Computed values

Q: What does PBEsol give for a mercury atom occupying a silver lattice site in monoclinic Au6Ag2Zn3 (C2/m) (1 of 6 replaced)?
A: The density of states within about 0.4 eV of the Fermi level is 0.245 states/eV per atom.